Relaxed structures from a DFT study of Ni substituting for Si at the coincidence interface of C54 TiSi2(001) with Si-terminated 3C-SiC(111)

They can include metastable forms and reference structures, such as a clean host or a free molecule. Learned potentials proposed many of the starting structures, and made any amorphous part.

A slab (C28NiSi69Ti21, net moment 1 μB), relaxed in r2SCAN with the first 23 atoms held:
119
Lattice="7.1153 4.1324 0 -7.1577 4.1324 0 0 0 36.32" pbc="T T F"
Si 2.013 2.316 14.02
Si -1.06 2.913 13.993
Si 0.956 5.28 13.977
Si -2.12 5.855 14.02
Si -0.066 8.226 14.012
Si -4.133 3.515 14.056
Si 4.022 4.667 14.057
C -3.802 5.279 14.547
C 0.277 1.771 14.618
C -0.731 4.649 14.614
C -2.76 2.281 14.693
C 5.426 3.492 14.686
C 2.333 4.121 14.692
C 1.263 7.054 14.693
Ti -1.344 1.059 16.422
Si 0.933 2.021 16.514
Si -1.376 4.418 16.481
Ti 0.907 5.341 16.52
Si -3.173 2.805 16.6
Si 2.775 3.618 16.587
Si -6.112 3.726 16.58
Si -1.448 6.82 16.588
Ti -3.806 5.271 16.728
Si 2.005 2.318 6.502
Si -1.057 2.916 6.504
Si -4.112 3.499 6.5
Si 4.035 4.677 6.502
Si 0.969 5.273 6.504
Si -2.089 5.854 6.5
Si -0.063 8.226 6.503
C 0.304 1.733 7.103
C -2.753 2.316 7.102
C 5.397 3.494 7.097
C 2.332 4.092 7.099
C -0.728 4.682 7.11
C -3.79 5.271 7.101
C 1.301 7.046 7.101
Si 0.304 1.729 9.001
Si -2.756 2.318 8.999
Si 5.394 3.498 8.995
Si 2.331 4.09 8.997
Si -0.733 4.682 9.002
Si -3.792 5.273 8.999
Si 1.302 7.044 9
C -1.395 1.134 9.616
C 3.695 2.912 9.617
C 0.629 3.503 9.614
C -2.433 4.091 9.619
C -5.487 4.682 9.621
C 2.664 5.857 9.62
C -0.396 6.454 9.614
Si -1.398 1.134 11.506
Si 3.695 2.909 11.511
Si 0.625 3.494 11.5
Si -2.439 4.093 11.512
Si -5.484 4.684 11.516
Si 2.671 5.859 11.511
Si -0.405 6.46 11.501
C 1.986 2.336 12.121
C -1.083 2.905 12.113
C -4.131 3.482 12.143
C 0.964 5.272 12.117
C -2.089 5.87 12.121
C -0.07 8.229 12.126
C 4.029 4.672 12.152
Ti -0.231 3.201 18.559
Si -0.166 0.465 18.715
Si -2.609 1.712 18.679
Ti -4.901 3.177 18.685
Ti 4.454 3.219 18.676
Si 2.183 4.67 18.695
Si -0.29 5.936 18.738
Si 2.1 1.779 18.829
Si -2.563 4.631 18.829
Si -0.262 1.814 20.801
Ti -2.602 3.168 20.846
Si -0.189 4.577 20.81
Ti 2.148 3.229 20.862
Si -4.973 4.565 20.865
Si 4.581 4.583 20.859
Si 2.086 5.943 20.864
Si -2.638 5.97 20.864
Ti -0.243 7.332 20.857
Ti 0.965 1.137 22.969
Si -1.366 2.546 22.968
Si 3.368 2.518 22.988
Si -3.826 3.871 22.987
Si 0.921 3.869 22.997
Si 5.68 3.854 22.965
Ti -1.418 5.253 22.965
Ti 3.336 5.266 22.986
Si 0.987 6.656 22.987
Ti -1.412 1.128 25.061
Si -3.754 2.528 25.128
Si 0.965 2.522 25.126
Si -6.206 3.872 25.107
Si -1.45 3.871 25.125
Si 3.294 3.867 25.102
Ti -3.802 5.262 25.133
Ti 0.954 5.269 25.143
Si -1.391 6.642 25.112
Si -0.292 0.38 27.18
Si -2.594 1.719 27.21
Si 2.09 1.859 27.238
Ti 4.466 3.075 27.221
Ti -4.982 3.236 27.302
Ti -0.238 3.218 27.297
Si -2.608 4.528 27.31
Si 2.176 4.626 27.29
Si -0.283 5.962 27.272
Ni 0.73 1.193 29.018
Si 5.36 4.427 29.282
Si 0.431 7.177 29.325
Ti -2.322 2.876 29.384
Ti 2.586 3.274 29.37
Si -4.124 4.853 29.413
Ti -1.62 5.64 29.408
Si 2.396 5.86 29.427
Si 0.142 3.492 29.871

A slab (C28NiSi69Ti21, net moment 0.1 μB), relaxed in r2SCAN with the first 23 atoms held:
119
Lattice="7.1153 4.1324 0 -7.1577 4.1324 0 0 0 36.32" pbc="T T F"
Si 2.013 2.316 14.02
Si -1.06 2.913 13.993
Si 0.956 5.28 13.977
Si -2.12 5.855 14.02
Si -0.066 8.226 14.012
Si -4.133 3.515 14.056
Si 4.022 4.667 14.057
C -3.802 5.279 14.547
C 0.277 1.771 14.618
C -0.731 4.649 14.614
C -2.76 2.281 14.693
C 5.426 3.492 14.686
C 2.333 4.121 14.692
C 1.263 7.054 14.693
Ti -1.344 1.059 16.422
Si 0.933 2.021 16.514
Si -1.376 4.418 16.481
Ti 0.907 5.341 16.52
Si -3.173 2.805 16.6
Si 2.775 3.618 16.587
Si -6.112 3.726 16.58
Si -1.448 6.82 16.588
Ti -3.806 5.271 16.728
Si 2.006 2.318 6.502
Si -1.057 2.916 6.504
Si -4.112 3.499 6.499
Si 4.035 4.677 6.501
Si 0.969 5.273 6.504
Si -2.089 5.854 6.5
Si -0.062 8.226 6.503
C 0.304 1.733 7.103
C -2.753 2.316 7.102
C 5.397 3.494 7.097
C 2.332 4.092 7.099
C -0.728 4.682 7.11
C -3.79 5.271 7.101
C 1.302 7.045 7.101
Si 0.304 1.729 9.001
Si -2.756 2.318 8.999
Si 5.394 3.498 8.995
Si 2.331 4.09 8.997
Si -0.733 4.682 9.002
Si -3.791 5.273 8.999
Si 1.302 7.043 9
C -1.395 1.134 9.616
C 3.695 2.912 9.617
C 0.629 3.502 9.614
C -2.433 4.091 9.619
C -5.487 4.681 9.621
C 2.664 5.857 9.62
C -0.396 6.454 9.614
Si -1.398 1.134 11.506
Si 3.695 2.909 11.511
Si 0.625 3.494 11.5
Si -2.439 4.093 11.512
Si -5.484 4.683 11.516
Si 2.671 5.859 11.511
Si -0.405 6.46 11.501
C 1.986 2.336 12.121
C -1.083 2.905 12.113
C -4.131 3.482 12.143
C 0.964 5.272 12.117
C -2.089 5.869 12.121
C -0.07 8.229 12.126
C 4.029 4.672 12.152
Ti -0.23 3.202 18.557
Si -0.165 0.466 18.717
Si -2.61 1.71 18.678
Ti -4.9 3.178 18.685
Ti 4.454 3.219 18.678
Si 2.183 4.674 18.694
Si -0.289 5.939 18.739
Si 2.099 1.778 18.828
Si -2.561 4.634 18.83
Si -0.262 1.813 20.801
Ti -2.599 3.167 20.843
Si -0.192 4.58 20.808
Ti 2.15 3.231 20.857
Si -4.971 4.566 20.866
Si 4.582 4.583 20.861
Si 2.094 5.944 20.86
Si -2.637 5.97 20.867
Ti -0.243 7.333 20.86
Ti 0.966 1.136 22.97
Si 3.366 2.525 22.981
Si -1.361 2.552 22.968
Si -3.819 3.875 22.98
Si 0.916 3.862 22.987
Si 5.687 3.859 22.971
Ti -1.416 5.255 22.974
Ti 3.337 5.266 22.99
Si 0.987 6.653 22.977
Ti -1.395 1.133 25.058
Si -3.764 2.53 25.121
Si 0.993 2.54 25.12
Si -6.182 3.847 25.102
Si -1.451 3.867 25.143
Si 3.31 3.876 25.116
Ti -3.792 5.274 25.111
Ti 0.959 5.269 25.115
Si -1.388 6.653 25.125
Si -0.126 0.535 27.15
Si 2.101 1.73 27.249
Si -2.523 1.85 27.183
Ti 4.49 3.166 27.235
Si 2.087 4.497 27.235
Si -0.281 5.879 27.249
Ti -4.964 3.16 27.334
Si -2.637 4.611 27.277
Ti -0.231 3.188 27.358
Ni 5.607 4.694 29.024
Si 3.318 5.288 29.125
Si 0.229 7.386 29.078
Si -4.364 4.773 29.315
Ti 2.217 3.087 29.368
Ti -2.34 3.174 29.39
Ti -1.822 5.851 29.365
Si -0.004 1.968 29.852
Si 0.07 4.295 29.867

A slab (C28NiSi69Ti21, net moment 0.7 μB), relaxed in r2SCAN with the first 23 atoms held:
119
Lattice="7.1153 4.1324 0 -7.1577 4.1324 0 0 0 36.32" pbc="T T F"
Si 2.013 2.316 14.02
Si -1.06 2.913 13.993
Si 0.956 5.28 13.977
Si -2.12 5.855 14.02
Si -0.066 8.226 14.012
Si -4.133 3.515 14.056
Si 4.022 4.667 14.057
C -3.802 5.279 14.547
C 0.277 1.771 14.618
C -0.731 4.649 14.614
C -2.76 2.281 14.693
C 5.426 3.492 14.686
C 2.333 4.121 14.692
C 1.263 7.054 14.693
Ti -1.344 1.059 16.422
Si 0.933 2.021 16.514
Si -1.376 4.418 16.481
Ti 0.907 5.341 16.52
Si -3.173 2.805 16.6
Si 2.775 3.618 16.587
Si -6.112 3.726 16.58
Si -1.448 6.82 16.588
Ti -3.806 5.271 16.728
Ni -5.477 4.679 4.839
Si -4.193 3.57 6.446
Si 1.98 2.214 6.453
Si -1.038 2.9 6.527
Si -7.069 4.125 6.462
Si 4.034 4.681 6.492
Si 0.972 5.29 6.525
Si -2.105 5.852 6.519
C -2.783 2.343 7.027
C 5.437 3.515 7.019
C 2.329 4.051 7.024
C -0.728 4.682 7.098
C 0.29 1.741 7.192
C -3.771 5.282 7.182
C 1.304 7.021 7.188
Si 0.301 1.732 9.037
Si -2.769 2.327 8.963
Si 5.407 3.509 8.959
Si 2.333 4.074 8.962
Si -0.733 4.683 9.001
Si -3.786 5.275 9.03
Si 1.302 7.037 9.035
C -1.409 1.14 9.611
C 3.707 2.922 9.609
C 0.634 3.511 9.622
C -2.429 4.085 9.626
C 2.669 5.843 9.614
C -0.405 6.456 9.621
C -5.485 4.681 9.654
Si -1.405 1.135 11.501
Si 3.699 2.916 11.504
Si 0.63 3.501 11.501
Si -2.436 4.087 11.512
Si -5.484 4.684 11.528
Si 2.676 5.852 11.506
Si -0.412 6.462 11.501
C 1.99 2.34 12.126
C -1.08 2.904 12.116
C -4.129 3.477 12.148
C 0.964 5.277 12.12
C -2.093 5.868 12.124
C -0.075 8.231 12.13
C 4.03 4.672 12.161
Ti -0.231 3.201 18.56
Si -0.169 0.465 18.718
Si -2.611 1.712 18.68
Ti -4.9 3.177 18.684
Ti 4.452 3.22 18.677
Si 2.184 4.674 18.695
Si -0.288 5.941 18.738
Si 2.098 1.774 18.828
Si -2.56 4.63 18.83
Si -0.263 1.813 20.806
Ti -2.6 3.166 20.85
Si -0.195 4.58 20.807
Ti 2.147 3.229 20.853
Si -4.97 4.563 20.864
Si 4.58 4.579 20.864
Si 2.082 5.946 20.863
Si -2.64 5.969 20.863
Ti -0.247 7.334 20.864
Ti 0.968 1.137 22.967
Si -1.37 2.53 22.985
Si 3.364 2.521 22.973
Si -3.82 3.864 22.985
Si 0.914 3.866 22.976
Si 5.685 3.869 22.99
Ti -1.418 5.255 22.964
Ti 3.331 5.267 22.988
Si 0.983 6.672 22.992
Ti -1.382 1.122 25.128
Si -3.755 2.527 25.127
Si 0.976 2.532 25.101
Si -6.213 3.873 25.135
Si -1.445 3.868 25.11
Si 3.311 3.871 25.093
Ti -3.803 5.264 25.107
Ti 0.94 5.266 25.107
Si -1.381 6.646 25.11
Si 2.038 1.773 27.224
Ti 4.462 3.143 27.201
Si 2.115 4.565 27.209
Si -2.583 1.763 27.25
Ti -4.924 3.233 27.304
Ti -0.242 3.222 27.269
Si -2.551 4.631 27.255
Si -0.212 6.037 27.253
Si -0.147 0.417 27.366
Si -4.107 4.995 29.215
Ti -2.45 3.121 29.348
Ti 2.267 3.203 29.348
Si 2.472 5.717 29.268
Ti -1.694 6.047 29.305
Si 4.725 4.596 29.401
Si -0.081 1.829 29.485
Si -0.014 4.205 29.752

A slab (C28NiSi69Ti21, net moment 3 μB), relaxed in r2SCAN with the first 23 atoms held:
119
Lattice="7.1153 4.1324 0 -7.1577 4.1324 0 0 0 36.32" pbc="T T F"
Si 2.013 2.316 14.02
Si -1.06 2.913 13.993
Si 0.956 5.28 13.977
Si -2.12 5.855 14.02
Si -0.066 8.226 14.012
Si -4.133 3.515 14.056
Si 4.022 4.667 14.057
C -3.802 5.279 14.547
C 0.277 1.771 14.618
C -0.731 4.649 14.614
C -2.76 2.281 14.693
C 5.426 3.492 14.686
C 2.333 4.121 14.692
C 1.263 7.054 14.693
Ti -1.344 1.059 16.422
Si 0.933 2.021 16.514
Si -1.376 4.418 16.481
Ti 0.907 5.341 16.52
Si -3.173 2.805 16.6
Si 2.775 3.618 16.587
Si -6.112 3.726 16.58
Si -1.448 6.82 16.588
Ti -3.806 5.271 16.728
Ni -3.784 5.266 5.109
Si 2.02 2.305 6.499
Si -1.064 2.922 6.49
Si -4.109 3.516 6.499
Si 4.035 4.676 6.491
Si 0.97 5.268 6.503
Si -2.107 5.856 6.499
Si -0.058 8.223 6.489
C 0.305 1.736 7.081
C -2.757 2.317 7.093
C 5.399 3.495 7.088
C 2.333 4.085 7.086
C -0.731 4.69 7.096
C 1.308 7.041 7.087
C -3.788 5.27 7.211
Si 0.305 1.729 8.989
Si -2.756 2.32 8.993
Si 5.393 3.498 8.99
Si 2.333 4.087 8.99
Si -0.735 4.685 8.994
Si -3.791 5.272 9.045
Si 1.304 7.043 8.992
C -1.394 1.135 9.608
C 3.697 2.917 9.629
C 0.629 3.503 9.606
C -2.428 4.088 9.631
C -5.493 4.68 9.631
C 2.664 5.856 9.614
C -0.396 6.456 9.609
Si -1.397 1.135 11.502
Si 3.696 2.913 11.516
Si 0.625 3.494 11.496
Si -2.435 4.09 11.517
Si -5.489 4.682 11.52
Si 2.671 5.859 11.508
Si -0.405 6.46 11.498
C 1.986 2.336 12.122
C -1.08 2.903 12.115
C -4.132 3.482 12.144
C 0.964 5.272 12.115
C -2.089 5.87 12.122
C -0.073 8.228 12.127
C 4.03 4.675 12.154
Ti -0.23 3.203 18.56
Si -0.167 0.466 18.718
Si -2.61 1.713 18.68
Ti -4.899 3.179 18.684
Ti 4.454 3.221 18.677
Si 2.186 4.677 18.695
Si -0.287 5.942 18.738
Si 2.099 1.776 18.828
Si -2.56 4.631 18.83
Si -0.261 1.815 20.806
Ti -2.598 3.168 20.85
Si -0.192 4.582 20.806
Ti 2.149 3.231 20.852
Si -4.968 4.566 20.864
Si 4.582 4.581 20.864
Si 2.084 5.948 20.863
Si -2.638 5.971 20.863
Ti -0.246 7.336 20.864
Ti 0.97 1.141 22.967
Si -1.368 2.534 22.985
Si 3.367 2.525 22.973
Si -3.817 3.867 22.985
Si 0.917 3.869 22.976
Si 5.687 3.873 22.991
Ti -1.415 5.258 22.964
Ti 3.333 5.27 22.988
Si 0.985 6.675 22.992
Ti -1.379 1.126 25.128
Si -3.753 2.531 25.128
Si 0.979 2.535 25.1
Si -6.21 3.877 25.135
Si -1.442 3.872 25.11
Si 3.314 3.875 25.093
Ti -3.8 5.268 25.107
Ti 0.943 5.269 25.107
Si -1.379 6.649 25.11
Si 2.041 1.778 27.224
Ti 4.465 3.148 27.201
Si 2.119 4.57 27.209
Si -2.579 1.769 27.25
Ti -4.92 3.238 27.304
Ti -0.238 3.227 27.268
Si -2.547 4.636 27.256
Si -0.209 6.042 27.252
Si -0.144 0.421 27.367
Si -4.103 5.001 29.215
Ti -2.445 3.127 29.349
Ti 2.272 3.209 29.348
Si 2.475 5.723 29.268
Ti -1.691 6.054 29.304
Si 4.729 4.602 29.4
Si -0.077 1.836 29.485
Si -0.009 4.213 29.749

A slab (C28NiSi69Ti21, net moment 7 μB), relaxed in r2SCAN with the first 23 atoms held:
119
Lattice="7.1153 4.1324 0 -7.1577 4.1324 0 0 0 36.32" pbc="T T F"
Si 2.013 2.316 14.02
Si -1.06 2.913 13.993
Si 0.956 5.28 13.977
Si -2.12 5.855 14.02
Si -0.066 8.226 14.012
Si -4.133 3.515 14.056
Si 4.022 4.667 14.057
C -3.802 5.279 14.547
C 0.277 1.771 14.618
C -0.731 4.649 14.614
C -2.76 2.281 14.693
C 5.426 3.492 14.686
C 2.333 4.121 14.692
C 1.263 7.054 14.693
Ti -1.344 1.059 16.422
Si 0.933 2.021 16.514
Si -1.376 4.418 16.481
Ti 0.907 5.341 16.52
Si -3.173 2.805 16.6
Si 2.775 3.618 16.587
Si -6.112 3.726 16.58
Si -1.448 6.82 16.588
Ti -3.806 5.271 16.728
Si 2.005 2.319 6.497
Si -1.055 2.909 6.499
Si -4.116 3.5 6.497
Si 4.033 4.681 6.497
Si 0.971 5.271 6.498
Si -2.091 5.861 6.495
Si -0.062 8.222 6.499
C 0.308 1.728 7.105
C -2.754 2.319 7.103
C 5.396 3.499 7.1
C 2.334 4.09 7.102
C -0.729 4.681 7.101
C -3.789 5.272 7.102
C 1.302 7.042 7.105
Si 0.305 1.727 9.002
Si -2.756 2.319 8.999
Si 5.393 3.499 8.996
Si 2.332 4.089 8.998
Si -0.733 4.682 8.997
Si -3.791 5.273 8.999
Si 1.302 7.042 9.001
C -1.395 1.136 9.617
C 3.696 2.912 9.618
C 0.629 3.503 9.613
C -2.432 4.092 9.618
C -5.486 4.681 9.623
C 2.664 5.856 9.621
C -0.397 6.454 9.613
Si -1.398 1.135 11.507
Si 3.695 2.909 11.511
Si 0.625 3.495 11.499
Si -2.438 4.093 11.511
Si -5.484 4.683 11.517
Si 2.671 5.859 11.512
Si -0.405 6.46 11.5
C 1.986 2.336 12.121
C -1.083 2.905 12.113
C -4.131 3.482 12.143
C 0.964 5.272 12.117
C -2.089 5.87 12.121
C -0.07 8.229 12.125
C 4.029 4.672 12.152
Ti -0.23 3.202 18.558
Si -0.166 0.467 18.715
Si -2.61 1.712 18.678
Ti -4.901 3.178 18.685
Ti 4.454 3.218 18.678
Si 2.183 4.673 18.693
Si -0.289 5.937 18.738
Si 2.1 1.777 18.829
Si -2.562 4.629 18.831
Si -0.263 1.813 20.805
Ti -2.601 3.165 20.849
Si -0.193 4.579 20.81
Ti 2.148 3.23 20.855
Si -4.973 4.566 20.867
Si 4.58 4.581 20.857
Si 2.09 5.945 20.856
Si -2.633 5.967 20.867
Ti -0.243 7.334 20.852
Ti 0.966 1.14 22.976
Si -1.364 2.543 22.979
Si 3.363 2.515 22.977
Si -3.821 3.865 22.986
Si 0.918 3.859 22.985
Si 5.692 3.87 22.96
Ti -1.419 5.25 22.978
Ti 3.334 5.265 22.98
Si 0.978 6.654 22.97
Ti -1.431 1.127 25.079
Si -3.742 2.536 25.126
Si 0.971 2.545 25.142
Si -6.181 3.85 25.094
Si 3.3 3.853 25.081
Ti -3.787 5.262 25.111
Ti 0.955 5.268 25.101
Si -1.418 6.669 25.079
Si -1.443 3.858 25.17
Si -0.099 0.6 27.112
Si 2.141 1.799 27.24
Ti 4.49 3.119 27.231
Si 2.198 4.597 27.219
Si -0.35 5.947 27.174
Si -2.606 1.706 27.265
Ti -4.995 3.196 27.315
Si -2.614 4.535 27.3
Ti -0.194 3.282 27.412
Ni -0.236 7.521 28.853
Si -4.323 4.858 29.309
Si 0.959 5.521 29.279
Si 0.149 1.494 29.398
Ti -2.591 2.921 29.394
Ti 2.315 3.239 29.354
Ti -1.73 5.645 29.404
Si 4.882 4.394 29.483
Si -0.231 3.665 30.193

A slab (C28NiSi69Ti21, net moment 1 μB), relaxed in r2SCAN with the first 23 atoms held:
119
Lattice="7.1153 4.1324 0 -7.1577 4.1324 0 0 0 36.32" pbc="T T F"
Si 2.013 2.316 14.02
Si -1.06 2.913 13.993
Si 0.956 5.28 13.977
Si -2.12 5.855 14.02
Si -0.066 8.226 14.012
Si -4.133 3.515 14.056
Si 4.022 4.667 14.057
C -3.802 5.279 14.547
C 0.277 1.771 14.618
C -0.731 4.649 14.614
C -2.76 2.281 14.693
C 5.426 3.492 14.686
C 2.333 4.121 14.692
C 1.263 7.054 14.693
Ti -1.344 1.059 16.422
Si 0.933 2.021 16.514
Si -1.376 4.418 16.481
Ti 0.907 5.341 16.52
Si -3.173 2.805 16.6
Si 2.775 3.618 16.587
Si -6.112 3.726 16.58
Si -1.448 6.82 16.588
Ti -3.806 5.271 16.728
Ni -3.794 5.271 5.108
Si 2.02 2.305 6.501
Si -1.063 2.913 6.485
Si -4.112 3.521 6.5
Si 4.034 4.67 6.483
Si 0.972 5.272 6.501
Si -2.11 5.856 6.496
Si -0.051 8.228 6.485
C 0.307 1.738 7.089
C -2.762 2.314 7.085
C 5.406 3.496 7.082
C 2.331 4.084 7.09
C -0.731 4.687 7.088
C 1.309 7.042 7.094
C -3.788 5.272 7.212
Si 0.305 1.731 8.992
Si -2.759 2.318 8.989
Si 5.396 3.498 8.986
Si 2.331 4.087 8.992
Si -0.735 4.685 8.99
Si -3.791 5.273 9.046
Si 1.305 7.043 8.995
C -1.395 1.136 9.607
C 3.699 2.918 9.628
C 0.628 3.504 9.608
C -2.427 4.087 9.628
C -5.493 4.68 9.633
C 2.664 5.855 9.615
C -0.396 6.454 9.608
Si -1.398 1.135 11.501
Si 3.697 2.914 11.515
Si 0.625 3.495 11.496
Si -2.435 4.089 11.515
Si -5.489 4.683 11.521
Si 2.671 5.859 11.509
Si -0.405 6.46 11.497
C 1.986 2.337 12.122
C -1.081 2.903 12.115
C -4.131 3.482 12.144
C 0.964 5.273 12.116
C -2.089 5.869 12.122
C -0.073 8.228 12.127
C 4.03 4.675 12.154
Ti -0.228 3.206 18.559
Si -0.166 0.469 18.717
Si -2.61 1.716 18.68
Ti -4.898 3.181 18.683
Ti 4.455 3.224 18.676
Si 2.187 4.679 18.694
Si -0.286 5.945 18.738
Si 2.1 1.779 18.827
Si -2.559 4.634 18.829
Si -0.261 1.819 20.805
Ti -2.597 3.171 20.849
Si -0.192 4.586 20.806
Ti 2.15 3.235 20.851
Si -4.967 4.569 20.863
Si 4.583 4.584 20.863
Si -2.637 5.975 20.862
Si 2.085 5.952 20.862
Ti -0.245 7.34 20.863
Ti 0.972 1.146 22.966
Si -1.366 2.54 22.984
Si 3.368 2.53 22.972
Si -3.816 3.873 22.984
Si 0.918 3.875 22.975
Si 5.688 3.878 22.989
Ti -1.414 5.264 22.963
Ti 3.335 5.276 22.986
Si 0.987 6.681 22.991
Ti -1.377 1.132 25.126
Si -3.751 2.537 25.126
Si 0.981 2.542 25.099
Si -6.209 3.883 25.133
Si -1.441 3.879 25.108
Si 3.315 3.881 25.091
Ti -3.799 5.274 25.106
Ti 0.944 5.276 25.105
Si -1.377 6.655 25.108
Si -2.578 1.775 27.249
Si 2.043 1.785 27.223
Ti 4.466 3.156 27.198
Si 2.12 4.577 27.207
Ti -4.919 3.246 27.302
Ti -0.237 3.234 27.266
Si -2.546 4.644 27.254
Si -0.207 6.049 27.252
Si -0.142 0.428 27.365
Si -4.103 5.007 29.214
Ti -2.443 3.135 29.346
Ti 2.273 3.217 29.346
Si 2.475 5.731 29.267
Ti -1.692 6.063 29.303
Si 4.73 4.61 29.399
Si -0.076 1.844 29.483
Si -0.007 4.224 29.744
